When Zn3Sr3Te2O12(110) in Ia-3d, #230 is calculated with r²SCAN+rVV10, the work function is 5.57 eV. When TiPb2OF6(110) in C2/m, #12 is calculated with DFT (r2SCAN) (remark: perhaps lowered by a distortion), the surface energy σ is 0.34 J/m^2.